{"compound": "outward hopping of C at the Si termination of Mo3Si(110)", "system": "carbon at 1.5 atoms/nm², resurfacing from the most favorable site at most 2.15 Å deep to the most favorable surface site", "method": "rev-vdW-DF2", "remark": "not checked against measurements", "overall barrier height excluding zero-point energy [eV]": 0.58, "zero-point energy correction to the barrier [eV]": -0.04, "preexponential factor A at 300 °C [s⁻¹]": 8.6e+12}
{"compound": "atomic sulfur incorporated interstitially just below the (111)-oriented Ir surface", "system": "1.7 S/nm², most stable site at depth ≤ 2.15 Å", "method": "BEEF-vdW on rescaled rev-vdW-DF2 geometries", "remark": "the same calculation in rev-vdW-DF2 missed its lab check on pure metals; metastable, as a structure with a displaced host atom lies lower", "E_abs (S reference: H2S(g) − H2(g), exothermic if < 0) [eV]": 1.92, "energy relative to adsorbed S [eV]": 4.04}
{"compound": "Pca2₁ HfO2 with 6.25% Dy on cation sites, compensated by vacancies on 1.56% of O sites", "system": "zero external stress, single Hf30Dy2O63 SQS cell, concerted ferroelectric switching by O migration across the cation layers via Pbcm", "method": "GGA-PBEsol", "remark": "the same calculation in r2SCAN+rVV10 missed its lab check; real films switch at far lower fields", "intrinsic coercive field for forward switching, from the steepest slope of the energy path [MV/cm]": 19.0, "backward-switching intrinsic Ec, from the steepest gradient of the energy–polarization path [MV/cm]": 18.4}
{"compound": "the reaction Al(CH3)2* + WO2Cl2* → Al(CH3)2Cl* + WO2Cl* on W(110)", "method": "rev-vdW-DF2", "remark": "this method puts whole depositions too far uphill; a pose with a barely broken bond is lower", "reaction energy for separately adsorbed reactants and products [eV]": -0.34}
{"compound": "N2H4* → 2 NH2* step on Rh(111) bearing an adlayer of 7.9 NH/nm²", "system": "simulation cell of 1.01 nm² in the surface plane", "method": "RPBE//rev-vdW-DF2", "remark": "not checked against measurements; the layer rearranges into a higher form than its reference, and a lower one may exist", "reaction energy for separately adsorbed reactants and products [eV]": 0.14}
{"compound": "gaseous AlH3(PMe3)⁺", "system": "doublet, in loosely held pieces, cation of: trihydrido(trimethylphosphine)aluminium", "method": "ωB97X-D3(BJ)", "energy of zero-point vibrations [eV]": 3.691}
{"compound": "amorphous InGaZnO4", "system": "O atom (bonded to 2 In, 1 Ga and 1 Zn; 2.80 Å from the defect) at interstitial H (charge -1; as H on metal; nearest metals In at 1.9 Å, In at 1.9 Å, Ga at 2.8 Å, Ga at 2.8 Å and Zn at 3.2 Å)", "method": "LAK on r2SCAN geometries", "remark": "such values missed their lab check; a learned potential made the glass; usually not the lowest form at this charge; includes a lasting rearrangement of the glass", "C_Q(¹⁷O) [MHz]": -2.14}
{"compound": "zinc-blende AlP", "space_group": "F-43m", "system": "F on P's site, neutral, F relaxed off the site, like an interstitial beside a vacancy, 1e20 defects/cm³, 300 K, relaxation-time approximation", "method": "PBEsol (partly with r2SCAN force constants) + T-matrix and Boltzmann transport", "remark": "the same calculation in r2SCAN missed its lab check", "frequency up to which the spectral thermal conductivity integrates to 50% of κ_lat [THz]": 1.7, "phonon mean free path (MFP) at which cumulative κ reaches 50% of the total [nm]": 300}
{"compound": "bare Mo(110)", "system": "intact adsorbed SiCl4, coverage 0.89 per nm²", "method": "r2SCAN on r2SCAN+rVV10 geometries", "remark": "at best metastable, as a reacted form is lower", "electron work function (EWF) with adsorbate [eV]": 3.78}
{"compound": "Cu2O(100) surface bearing 5.6 bridging OH groups per nm², representing the native oxide of copper", "system": "reaction O-H* + HfCpCl3 → O-Hf(C5H5)Cl2* + HCl (HfCpCl3 = trichloro(cyclopentadienyl)hafnium), supercell area 1.43 nm², p_gas = 10 Pa", "method": "transition-state theory on rev-vdW-DF2//r2SCAN+rVV10", "remark": "this method missed its lab check on sticking probabilities", "log10(k_rev/s⁻¹) at 250 °C": 9.5, "base-10 logarithm of the reactive sticking coefficient, 250 °C": -2.0}
{"compound": "SiF2 adsorbed on the NiSi (010) facet terminated by nickel and silicon (b axis shortest, c axis longest)", "method": "optB88-vdW//rev-vdW-DF2", "remark": "the same calculation in rev-vdW-DF2 missed its lab check on binding energies; some starts fell apart, so it may be short-lived", "ΔG_ads (harmonic approximation, 200 °C, 10 Pa) [eV]": -0.84, "ΔG_ads (harmonic approximation, 300 °C, 10 Pa) [eV]": -0.59, "ΔG_ads (harmonic approximation, 400 °C, 10 Pa) [eV]": -0.33}
{"compound": "wurtzite ZnO", "space_group": "P63mc", "system": "C on Zn's site, charge +2, C relaxed off the site, no free-carrier scattering, 1e20 defects/cm³", "method": "HSE06 (partly with r2SCAN force constants) + T-matrix and Boltzmann transport", "remark": "the same calculation in r2SCAN missed its lab check on dopants that give free carriers; the longest shear waves are probably too slow; rough, as an atom is too loosely held to be harmonic", "mean phonon-defect scattering rate at 0.5 THz (mass perturbation only) [ns⁻¹]": 0.0070, "mean phonon-defect scattering rate at 1 THz (mass perturbation only) [ns⁻¹]": 0.099}